DFT results

## Rb₄NiO₄(010) slab (space group C2/m), thickness t = 12.7 Å
r2SCAN+rVV10 results
electron affinity: 3.3 eV

## In4AlP2Sb3 (space group P1), neutral Sb vacancy (site 3 of 3), 30-atom cell
r2SCAN+SOC results
calculated gap between filled and empty levels: 0.000 eV

## Y3IrPd2Al3 (space group P-62m)
r2SCAN results
lattice constant a: 7.035 Å
lattice constant c: 4.132 Å
density: 7.057 g/cm³
mean distance to the nearest neighbour: 2.752 Å
shortest distance between two atoms: 2.621 Å

## InCrO₂ (space group R3̄m), Tl_{In}, 1/7 substitution
LDA results
density of states within about 0.4 eV of the Fermi level: 0.414 states/eV per atom
spin polarisation near the Fermi level: 76.54 %
net spin moment of the cell: 19.45 μB
largest spin moment on one atom: 2.655 μB

## Au₅Ag₄ (space group I4/mmm), Cu_{Au} (next to 4 Ag and 8 Au), 1/15 substitution
PET-OMat-S (machine-learned potential) results
substitution energy: 0.2 eV

## Ba₂AgSi(112̄0) slab (space group R3m), thickness t = 6.8 Å
HSEsol results
remark: doubtful: it includes the strain energy of another functional's geometry
surface energy: 0.6 J/m²

## Ba₄Zn₃Al (space group Pmm2)
PBEsol results
formation energy: -0.2 eV per atom

## Sr₂Pt₄Si₃ (space group I4̄m2)
HSE06 results
density of states within about 0.2 eV of the Fermi level: 0.445 states/eV per atom

## SrSn₂Ge₂(101̄1) slab (space group P3̄m1), thickness t = 10.6 Å
r2SCAN results
surface energy: 0.5 J/m²

## Ag₃In₄Sn (space group P3m1), Cd_{In} (next to 3 Ag and 9 In), 1/16 substitution
r2SCAN results
remark: doubtful
density of states within about 0.4 eV of the Fermi level: 0.351 states/eV per atom

## monoclinic HfO₂ (space group P2₁/c), Br_{O} (3-fold site), 1/16 substitution
LDA results
remark: doubtful: the moment doesn't fit the electron count, so bands are partly filled on this k-mesh
net spin moment of the cell: 0.846 μB
largest spin moment on one atom: 0.251 μB

## In₃Ga₃SSe₅ (space group Cm), ultrathin sheet, 2 monolayers
HISS results
remark: doubtful
ionization energy: 6.4 eV

## Ca₂ScPt₄Si₃ (space group C222), Si_{Pt} (q = 0) (site 2 of 3), 30-site supercell
r2SCAN results
density of states within about 0.4 eV of the Fermi level: 0.490 states/eV per atom

## Fe₂PdNi₆, (001)-oriented slab, film thickness ~7 Å, plane indexed on the ordered lattice, Co replacing the outermost Ni atoms
LDA results
density of states within about 0.2 eV of the Fermi level: 1.363 states/eV per atom
spin polarisation near the Fermi level: -73.12 %
largest spin moment on one atom: 2.724 μB

## Fe2Co2Al7 (space group C2/m)
HSE03 results
calculated band gap: 0.0 eV

## Ba₂Au₃SnSb₄ (space group C222), Ca_{Ba}, 1/6 substitution
HSE06 results
substitution energy: 1.2 eV

## BaAuGe, (112̄0)-oriented slab, film thickness ~9 Å, plane indexed on the ordered lattice, Ca replacing the outermost Ba atoms
TM results
work function: 3.9 eV

## Y₄TeSe₂ (space group R3̄m)
PET-OMat-S (machine-learned potential) results
shear modulus (Hill average): 31.48 GPa
Young's modulus (Hill average): 80.69 GPa
elastic constant C11: 101.4 GPa
elastic constant C12: 27.02 GPa
elastic constant C13: 50.83 GPa
elastic constant C33: 96.40 GPa

## TaIr₅Al₄ (space group P4/mmm), Nb_{Ta}, 1/4 substitution
SevenNet-l3i5 (machine-learned potential) results
substitution energy: 0.2 eV

## MnPt₂Zn₈(001) slab (space group Immm), thickness t = 10.5 Å
PBEsol results
remark: not the ground state; doubtful
spin polarisation near the Fermi level: -20.44 %

## Y2PdAu3Al4 (space group P-4m2)
r2SCAN+rVV10 results
density of states within about 0.4 eV of the Fermi level: 0.441 states/eV per atom

## Ba3NiN2O (space group P4/mmm), P substituting for N, 1 in 8
r2SCAN results
remark: doubtful
net spin moment of the cell: 7.997 μB

## LaScAl₄ (space group F4̄3m)
HSE06 results
density of states within about 0.4 eV of the Fermi level: 0.482 states/eV per atom

## BiSb₃S₂Se₂Te₂ (space group Pm)
HSE06+D3 results
volume: 29 Å³ per atom